DFT results

WAlAs (I4mm), (110) surface plane, 7.0 Å film by GGA-PBE => calculated band gap 0.00 eV
CdHg$_{5}$Se$_{5}$S (Pm) by SevenNet-0+D3(BJ) (machine-learned potential) => volume per atom 28.7 A^3/atom